Simulation summary

* Al6 Mg1 O10 (Cm, No. 8): r2SCAN ρ 3.63 g/cm3, energy above the lowest-energy combination of other phases 38 meV/atom, atomisation energy per atom 6.29 eV/atom
* Na6 O9 S2 (Fm-3m, No. 225): r²SCAN+rVV10 ρ 2.62 g/cm3, energy above the lowest-energy combination of other phases -11 meV/atom, atomisation energy per atom 4.18 eV/atom
* Er3 P4 Rh7 (C2/m, No. 12): r2SCAN ρ 10.34 g/cm3, energy above the lowest-energy combination of other phases -12 meV/atom, Fermi-level density of states 0.56 per eV per atom
* monoclinic Sr₂CdWO₆: r2SCAN ρ 6.90 g/cm3, energy above the lowest-energy combination of other phases -6 meV/atom, atomisation energy per atom 5.60 eV/atom
* Sm2HgO4 (C2/m): HSE06 ρ 8.41 g/cm3, energy above the lowest-energy combination of other phases -46 meV/atom
* AgCu24Ti3Mo4Se32 (I-42m): r2SCAN ρ 5.60 g/cm3, energy above the lowest-energy combination of other phases 24 meV/atom, atomisation energy per atom 3.80 eV/atom, Fermi-level density of states 0.16 per eV per atom
* NaCl-type scandium monosulphide: r²SCAN+rVV10 ρ 3.65 g/cm3, energy above the lowest-energy combination of other phases 14 meV/atom, atomisation energy per atom 5.80 eV/atom, Fermi-level density of states 0.50 per eV per atom; vs experiment: density 3.59 g/cm³ (pycnometry)
* potassium monouranate (I4/mmm, No. 139), spin-unpolarized: r²SCAN+rVV10 ρ 5.15 g/cm3, atomisation energy per atom 5.62 eV/atom
* copper zinc tin sulfide (I-4, No. 82): r2SCAN ρ 4.60 g/cm3, energy above the lowest-energy combination of other phases 3 meV/atom, atomisation energy per atom 3.60 eV/atom; vs experiment: density 4.56 g/cm³ (kesterite)
* dichromium phosphide (Imm2, No. 44), spin-unpolarized: r²SCAN+rVV10 ρ 6.63 g/cm3, atomisation energy per atom 3.91 eV/atom, Fermi-level density of states 1.017 per eV per atom
* CaFe2O4-type CaCo₂O₄: r2SCAN ρ 5.66 g/cm3, energy above the lowest-energy combination of other phases 34 meV/atom, atomisation energy per atom 5.18 eV/atom
* Au2 Ga2 Zn1 (P6₃/mmc, No. 194): r2SCAN ρ 10.71 g/cm3, energy above the lowest-energy combination of other phases 37 meV/atom, atomisation energy per atom 2.99 eV/atom, Fermi-level density of states 0.32 per eV per atom
* CaRhO3 (Cmcm): PBEsol ρ 5.81 g/cm3, energy above the lowest-energy combination of other phases -26 meV/atom, Fermi-level density of states 0.35 per eV per atom
* Sc3MgC4 (Immm): r2SCAN ρ 3.03 g/cm3, energy above the lowest-energy combination of other phases 473 meV/atom, atomisation energy per atom 5.54 eV/atom, Fermi-level density of states 0.34 per eV per atom
* Ni6 Tl1 Y12 (Im-3, No. 204): r2SCAN ρ 5.85 g/cm3, energy above the lowest-energy combination of other phases -8 meV/atom, atomisation energy per atom 4.51 eV/atom, Fermi-level density of states 0.86 per eV per atom
* Mg2OSe (I-42d): r2SCAN ρ 3.39 g/cm3, energy above the lowest-energy combination of other phases 176 meV/atom, atomisation energy per atom 4.24 eV/atom
* Ba2B10O17 (P-1): r2SCAN ρ 3.47 g/cm3, energy above the lowest-energy combination of other phases -2 meV/atom, atomisation energy per atom 6.71 eV/atom
* Dy1 Fe1 Tc1 (Imma, No. 74): r2SCAN ρ 10.03 g/cm3, energy above the lowest-energy combination of other phases 14 meV/atom, Fermi-level density of states 0.76 per eV per atom
* Ge2 Nb3 (P4/mbm, No. 127): r²SCAN+rVV10 ρ 8.48 g/cm3, energy above the lowest-energy combination of other phases 42 meV/atom, atomisation energy per atom 6.21 eV/atom, Fermi-level density of states 0.61 per eV per atom
* Mn2 Ni9 W1 (P4/mmm, No. 123): r2SCAN ρ 10.00 g/cm3, energy above the lowest-energy combination of other phases 18 meV/atom, atomisation energy per atom 4.83 eV/atom, Fermi-level density of states 0.55 per eV per atom
* VCl₃·6H₂O (P2₁/c, No. 14): r²SCAN+rVV10 ρ 1.92 g/cm3, energy above the lowest-energy combination of other phases -30 meV/atom, atomisation energy per atom 3.68 eV/atom
* Ho1 Sb1 Te3 (R-3m, No. 166): r²SCAN+D4 ρ 6.54 g/cm3, energy above the lowest-energy combination of other phases 45 meV/atom
* As2 Mg2 Zn1 (P3m1, No. 156): r2SCAN ρ 4.37 g/cm3, energy above the lowest-energy combination of other phases 9 meV/atom
* Cd1 Cu2 S2 Sn1 Te2 (Fmm2, No. 42): r²SCAN+rVV10 ρ 5.61 g/cm3, energy above the lowest-energy combination of other phases 58 meV/atom, atomisation energy per atom 3.37 eV/atom
* Cs5 I1 P2 (I4/mcm, No. 140): r²SCAN+rVV10 ρ 4.03 g/cm3, energy above the lowest-energy combination of other phases 9 meV/atom, atomisation energy per atom 2.33 eV/atom
* In31 N32 V1 (Pm-3m, No. 221): r2SCAN ρ 8.41 g/cm3, energy above the lowest-energy combination of other phases 188 meV/atom, atomisation energy per atom 3.58 eV/atom, Fermi-level density of states 0.01 per eV per atom
* Cu2 Ge1 Se4 Sr1 (Ama2, No. 40): r2SCAN ρ 5.24 g/cm3, energy above the lowest-energy combination of other phases 12 meV/atom, atomisation energy per atom 3.76 eV/atom; vs experiment: density 5.279 g/cm³ (orthorhombic, single crystal, from X-ray cell)
* Ag1 Hg2 (I4/mcm, No. 140): PBEsol ρ 13.29 g/cm3, energy above the lowest-energy combination of other phases 34 meV/atom, Fermi-level density of states 0.34 per eV per atom
* ordered Mg₀.₅Zn₀.₅Se (P-4m2, No. 115): r²SCAN+rVV10 ρ 4.25 g/cm3, energy above the lowest-energy combination of other phases 27 meV/atom, atomisation energy per atom 3.34 eV/atom
* Al11 N1 O15 (P1, No. 1): r²SCAN+rVV10 ρ 3.71 g/cm3, energy above the lowest-energy combination of other phases 60 meV/atom, atomisation energy per atom 6.47 eV/atom
* Bi3 Nd10 Te3 (P-62m, No. 189): r²SCAN+rVV10 ρ 8.32 g/cm3, energy above the lowest-energy combination of other phases 3 meV/atom, Fermi-level density of states 0.54 per eV per atom
* B (Pnnm): r2SCAN ρ 2.57 g/cm3, energy above the lowest-energy combination of other phases 29 meV/atom, atomisation energy per atom 6.16 eV/atom; vs experiment: density 2.52 g/cm³ (γ (orthorhombic)); B (R-3m): cohesive energy 135.22 kcal/mol (single crystal, atomization enthalpy at 298.15 K)